Calculated properties

r²SCAN gives monoclinic HfV3C4 (hafnium vanadium carbide) (C2/m, No. 12) (on the lattice of HfTi3C4) a theoretical band-gap energy of 0.00 eV.
PBE+U predicts that rhombohedral Li2BiNbO6 (lithium bismuth niobium oxide) (R3, No. 146) (remark: doubtful) has an orientationally averaged effective hole mass (harmonic average) of 3.179 m0.
PBE+D3(BJ) predicts that rhombohedral AlBPSb (R3m, No. 160) (at 4 GPa) has a density of states within about 0.2 eV of the Fermi energy of 0.307 states/eV per atom and a mean Fermi velocity ⟨vF⟩ of 9.454 10⁵ m/s.
DFT-LDA predicts that SnMoSe4 (P-6m2) has a mean atomic volume of 21.6 Å³ per atom.